| Crystal | Symmetry | Method | ΔEf [eV/atom] |
|---|---|---|---|
| tetragonal CsRbCu2F6 | I422 | DFT (r2SCAN) | -2.30 |
| TiCu5 | F-43m | SevenNet-l3i5 (machine-learned potential) | -0.05 |